Computed values

- tetragonal (P42/nmc) HfO2 co-doped with Y on 6.25% and Ti on 3.12% of the cation sites, with compensating vacancies on 1.56% of the O sites, stress-free, one quasi-random Hf29Y2TiO63 cell: r²SCAN (remark: not checked against measurements) shortest cell edge in the pseudocubic setting 5.082 Å, middle pseudocubic lattice parameter 5.086 Å, longest cell edge in the pseudocubic setting 5.168 Å
- low-density a-InGaZnO4 (ρ = 4.75 g/cm³), O atom (bonded to 1 In, 1 Ga and 1 Zn; 3.37 Å from the defect) at an O vacancy holding one H (charge +1; as H on metal; the missing O was bonded to 3 In; nearest metals In at 2.2 Å, In at 2.2 Å, In at 3.0 Å, Zn at 3.2 Å and In at 3.7 Å): r²SCAN (remark: such values missed their lab check; a learned potential made the glass) ¹⁷O QCC (C_Q) 5.86 MHz, asymmetry parameter of the nuclear quadrupole interaction 0.64
- the gas-phase ion-pair formation e⁻ + HfF4(SMe2) → HfF3(SMe2)⁺ + F⁻ + e⁻: B2GP-PLYP-D3(BJ)//ωB97X-D3(BJ) (remark: not checked against measurements) 0 K thermochemical threshold energy 9.29 eV
- gas-phase dissociative electron attachment e⁻ + CH2FCH=CH2 → C2H3⁻ + CH2F, parent molecule: 3-fluoropropene: PBE0-D3(BJ)//ωB97X-D3(BJ) (remark: not checked against measurements) 0 K thermochemical threshold energy 3.70 eV
- rhombohedral InSe, F substituting for Se (F_Se), on the 3a site with 3 In neighbours at a mean 2.65 Å: HSE06 nearest-neighbour F–In distance, charge state +1 2.36 Å, distance of the F atom from the lattice site, charge +1 0.91 Å, nearest-neighbour F–In distance, charge state -1 2.09 Å, distance of the F atom from the lattice site, charge -1 0.93 Å
- amorphous SiO2 film surface with an areal OH density of 4.1/nm², tetrakis(tert-butoxo)hafnium adsorbed on a full inhibitor layer of bis(dimethylamino)dimethylsilane (bound by SiMe2(NMe2)2 + H* → SiC4H12N* + C2H7N; 2.1 per nm²), less one molecule per cell,, 1.45 nm² cell: transition-state theory on rev-vdW-DF2//r2SCAN+rVV10 (remark: not checked against measurements; crowded by its periodic images; one patch of a glass that a learned potential made; the reference layer relaxed to a lower form; the slab has a lower form; with estimated vibrations) log10 of the rate constant for non-dissociative desorption in s⁻¹ at 150 °C 11.5
- beta-Ga2O3 in No. 12, Ca substituting for Ga neighboring H at an interstitial site (Ca_Ga–H_i), charge 0, at a 6-fold site of Ga, C1 symmetry: PBEsol at r2SCAN's lattice H-O bond distance at the defect in the 80-site cell with one k-point 1.036 Å, r(H···O) (defect H to nearest acceptor it faces, 80-site cell, 1×1×1 k-mesh) 1.539 Å
- IrF6 adsorbed on Ir(111) precovered with 7.8 Si per nm², 1.03 nm² cell: optB88-vdW//rev-vdW-DF2 (remark: the same calculation in rev-vdW-DF2 missed its lab check on clean surfaces; the surface itself rearranges; an adsorbed state may be short-lived; it may split as it lands; it binds differently on the clean surface) shift in adsorption energy vs. the clean surface (positive if weaker) -2.19 eV
- clean p(2×2)-reconstructed Si0.5Ge0.5(100) surface with asymmetric dimers, C atom (bonded to O and 2 C, and to Ge of the surface) of intact adsorbed hexafluoroacetylacetone (enol), coverage 0.82 per nm²: PBEsol ΔSCF on r2SCAN+rVV10 geometries (remark: not checked against measurements; one random arrangement of the alloy) change in carbon 1s binding energy from that of carbon bonded to O and 2 C in gaseous hexafluoroacetylacetone at heavy-atom distances of 1.31, 1.36 and 1.52 Å -3.02 eV
- the reaction MoBr2* → MoBr* + Br* on Si-terminated tetragonal MoSi2(112) precovered with 12.1 O per nm², 1.24 nm² cell: RPBE//rev-vdW-DF2 (remark: the surface itself rearranges; the layer rearranges into a higher form than its reference, and a lower one may exist; the layer has a lower arrangement that the search missed; the saddle has no imaginary mode on a rigid slab; may include a further rebuilding of the surface; the products may have a lower form, or attract) reverse reaction barrier with respect to separately adsorbed products 1.23 eV
- rearranged form of fluorinated rutile TiO2(110), with terminal F and bridging F, after replacing 5.2 O per nm² by 2 F each, reaction O(surface) + F2(g) → 2 F(surface) + 1/2 O2(g), 1.15 nm² cell: RPBE//r2SCAN+rVV10 (remark: not checked against measurements; a rebuilt layer, which a real surface needn't reach; sensitive to the slab's thickness) average reaction energy from zero to this coverage -3.86 eV
- HfO2 (polar orthorhombic Pca2₁) doped with Pb on 9.38% of the cation sublattice and charge-balanced by vacancies on 4.69% of O sites, stress-free, one quasi-random Hf29Pb3O61 cell, uniform polarization reversal with oxygen crossing the cation planes, through Pbcm: r2SCAN+rVV10 volume per cation site at the transition state 33.05 Å^3, calculated band-gap energy (at the transition state) 3.28 eV